DFT results

DFT (r2SCAN) gives FeOPdTe (P4/nmm) (remark: doubtful: it relaxed to a cell whose proportions differ from the given one's by over 8%) a magnetization M of 1.1 μB/atom.